a bilayer of WSiGeN4 (N-Si-N-W-N-Ge-N from the bottom) sliding from AbBcBbA BcCaCcB to AbBcBbA CaAbAaC stacking, sites lettered from the bottom, anions in capitals by r²SCAN+rVV10 (remark: not checked against measurements) => magnitude of the electrostatic potential difference between the vacua on either side of a lone WSiGeN4 layer on this lattice 0.501 V, change in the electrostatic potential offset (upper vacuum plateau minus lower) -248.4 mV, half the magnitude of the change in 2D out-of-plane polarization on switching 1.100 pC/m, interlayer binding energy (in AbBcBbA CaAbAaC stacking) 27.89 meV/Å², sliding barrier (out of AbBcBbA CaAbAaC stacking) 17.57 meV per unit cell, sliding barrier per area (out of AbBcBbA CaAbAaC stacking) 2.340 meV/Å²